According to HSE, the S–Te complex (S_Si–Te_Si) in diamond cubic Si (Fd-3m, no. 227) (charge +1, spin 1/2, about Cs symmetry, nucleus: S with 3 Si at 2.29 to 2.31 Å, part of the defect, 2.31 Å from the atom with the most spin) (remark: probably depends on the cell's size; sensitive to the k-mesh; the isotropic part lacks core polarization) has a principal ³³S hyperfine value (smallest in size) of 144 MHz, a principal ³³S hyperfine value (middle in size) of 144 MHz and a principal ³³S hyperfine value (largest in size) of 150 MHz.
At the HSE level, the Ga–S complex (Ga_Si–S_C) in 4H-SiC (4H polytype, charge 0, spin 1/2, on the hexagonal site of C and the hexagonal site of Si, about C1 symmetry, nucleus: S with 3 Si at 2.16 to 2.19 Å and 1 Ga at 2.28 Å, part of the defect, 2.19 Å from the atom with the most spin) (remark: may not be the lowest state of this charge; the cell is far too small for this state; sensitive to the k-mesh; the isotropic part lacks core polarization) shows a principal ³³S hyperfine value (smallest in size) of 60.0 MHz, a principal ³³S hyperfine value (middle in size) of 61.6 MHz and a principal ³³S hyperfine value (largest in size) of 65.6 MHz.
According to HSE, the N–S complex (N_O–S_O) in wurtzite ZnO (charge +2, spin 1/2, about C1 symmetry, nucleus: S with 1 N at 1.67 Å and 3 Zn at 2.33 to 2.38 Å, part of the defect, 1.67 Å from the atom with the most spin) (remark: the isotropic part lacks core polarization) has a principal ³³S hyperfine value (smallest in size) of -28.5 MHz, a principal ³³S hyperfine value (middle in size) of -31.6 MHz and a principal ³³S hyperfine value (largest in size) of 79.7 MHz.